Calculated properties

compound & case & theory & remark & energy relative to the bulk rutile (P42/mnm) phase and free NH3 and H2O at 0 K [meV per cation] \\
\hline
freestanding rutile-type TiO$_{2}$ (P42/mnm) nanosheet with (101) faces and a thickness of 6 cation layers & both faces substituted, each with 2 × (NH instead of O) per 50 Å², 2×1 cell & LDA on r2SCAN+rVV10 geometries & not checked against measurements; these methods wrongly put other TiO2 phases below rutile & 409.0 \\